{"compound": "4H-carborundum", "space_group": "P6₃mc", "system": "Ni replacing Si, 4H polytype, charge -1, spin 3/2, on the hexagonal site of Si, about C3v symmetry, nucleus: C with 4 Si at 1.88 to 1.90 Å, 4.77 Å from the atom with the most spin, mean of 3 alike", "method": "PBEsol on HSE06 geometries", "¹³C Fermi contact term a [MHz]": 2.80, "¹³C anisotropic hyperfine parameter b (A∥ = a + 2b) [MHz]": 0.63, "net spin within the atom's Voronoi cell [electrons]": 0.016}